First-principles data

Q: What does revPBE give for rhombohedral Li$_{2}$NbTaO$_{6}$ (space group R-3) (0% unlike-species pairs, R-3 ordering) (remark: doubtful: it includes the strain energy of another functional's geometry)?
A: The ΔE$_{f}$ is -2.48 eV/atom.